crystal  space group  system  method  remark  result  observed
Ge3Si2  R3m, rhombohedral  biaxial ε∥ = -1.5%, (100) plane  HSE06 hybrid DFT  -  calculated Eg^dir 1.202 eV  -
CdZnS2  P3m1, trigonal  constrained to the CdZnSe2 lattice  DFT (PBEsol)  -  Hill shear modulus 22.83 GPa; Young's modulus (Voigt–Reuss–Hill average) 55.83 GPa; stiffness matrix element C11 63.07 GPa; stiffness matrix element C12 20.38 GPa; stiffness matrix element C13 14.01 GPa  -
NbCo6Ge3Si3  P6mm  +4.5% shear strain between [0001] and [1-100]  DFT (PBEsol)  -  average DOS within approximately ±0.4 eV of the Fermi level 0.680 states/eV per atom; ΔE vs. the undeformed cell 8.467 meV per atom; σ_shear 4.976 GPa  -
CaS2  I4/mmm, tetragonal  -  PBE+D4  -  frequency of the lowest Γ-point optical mode (negative values denote imaginary frequencies) -26.00 cm^-1  -
GeSi3O8  Immm, orthorhombic  under 4 GPa  DFT (PBEsol)  -  frequency of the lowest Γ-point optical mode (negative values denote imaginary frequencies) 193.2 cm^-1  -
GeSb2Te4  I-4m2, tetragonal  -  MACE-MPA-0 (machine-learned potential)  doubtful: it includes the strain energy of another functional's geometry  formation energy from the elements -0.04 eV per atom  GeSb2Te4 (layered tetradymite-like, R-3m): formation enthalpy -79.14 kJ/mol (298 K, silver-saturated, extrapolated from 455-505 K, EMF of galvanic cells)
2H-WSe2  P63/mmc  -  PBE+D3(BJ)  -  frequency of the lowest Γ-point optical mode (negative values denote imaginary frequencies) 26.55 cm^-1; mean clamped-ion dielectric constant 13.09  -
monoclinic InSe  C2/m  -  PET-OMat-S (machine-learned potential)  doubtful: it includes the strain energy of another functional's geometry  total energy with respect to the R3m structure 45.14 meV per atom  -
In2GaAlSe6  R3  +3% uniaxial strain along [0001]  r2SCAN meta-GGA  doubtful  average DOS within approximately ±0.2 eV of the Fermi level 0.008 states/eV per atom  -
SiSn  Fm-3m, cubic  -  r2SCAN+D3(BJ)-ATM  -  bulk elastic modulus 76 GPa  -
Ag3PS4  Pmn21, orthorhombic  biaxial ε∥ = +2.4%, (001) plane  DFT (PBEsol)  -  hole effective mass (harmonic mean over directions) 1.124 mₑ; ΔE vs. the undeformed cell 5.253 meV per atom; mean in-plane stress (negative in compression) 1.878 GPa  -
Cd2ZnS2Se  I-4m2, tetragonal  biaxial ε∥ = +1%, (001) plane  Stillinger-Weber (force field)  -  frequency of the lowest Γ-point optical mode (negative values denote imaginary frequencies) 85.04 cm^-1  -
WMn  Cmmm, orthorhombic  -  r2SCAN meta-GGA  -  density of states at the Fermi level 0.871 states/eV per atom; mean Fermi velocity ⟨vF⟩ 4.533 10⁵ m/s; spin polarisation in the vicinity of the Fermi level -8.18 %; maximum spin magnetic moment on a single atom 2.624 μB  -
CsRb  P4/mmm, tetragonal  biaxial ε∥ = -1.2%, (001) plane  optB86b-vdW  -  V/N 93.0 Å³ per atom  -
SnGe  Imm2, orthorhombic  -  revTPSS  -  average DOS within approximately ±0.2 eV of the Fermi level 0.051 states/eV per atom  -
HfTiSSe3  P3m1  at 3 GPa  rev-vdW-DF2  -  V/N 20.9 Å³ per atom  -